Q: What does HSE06 give for Cs2OsCl4Br2 (I4/mmm)?
A: The largest on-site spin moment is 1.610 Bohr magnetons.

Q: What does r2SCAN give for Li3UO4 (I4/mmm)?
A: The largest on-site spin moment is 1.088 Bohr magnetons.

Task: estimate the r2SCAN result for the Cs2NaMnH6 (11-20) surface (P-3m1) (9.3 Å thick film).
Answer: largest on-site spin moment 1.730 Bohr magnetons

Task: estimate the HSE06 result for Rb2TlTb3S6 (C2/m).
Answer: largest on-site spin moment 5.900 Bohr magnetons

Task: estimate the HSE06 result for PrTeCl (P4/nmm).
Answer: largest on-site spin moment 1.917 Bohr magnetons

Q: What does SCAN+rVV10 give for KCr3O8 (P-1)?
A: The largest on-site spin moment is 2.693 Bohr magnetons.

Q: What does r2SCAN+rVV10 give for Rb4MnBr6 (R-3c)?
A: The largest on-site spin moment is 4.640 Bohr magnetons.

Q: What does BLYP give for the (110) surface of YCrO4 (I41/amd) (5.0 Å film)?
A: The largest on-site spin moment is 0.886 Bohr magnetons.

Q: What does r2SCAN give for the point defect Ti(Bi) (site 2 of 2) in Ca2Bi2O7 (Imma) (sublattice concentration 1/8)?
A: The largest on-site spin moment is 0.184 Bohr magnetons.

Task: estimate the HLE17 result for the point defect Cl(O) (site 1 of 2) in Na3Ca2TaO6 (Fddd) (sublattice concentration 1/12) (remark: doubtful: differences from other cells or methods may come from unequal k-meshes, smearings or other settings).
Answer: largest on-site spin moment 0.773 Bohr magnetons

Q: What does HSE06 give for the IrNiO4 (110) surface (I41md) (8.8 Å thick film)?
A: The largest on-site spin moment is 1.153 Bohr magnetons.

Task: estimate the HSE03 result for the MoGaO4 (110) surface (I41md) (9.2 Å thick film).
Answer: largest on-site spin moment 0.916 Bohr magnetons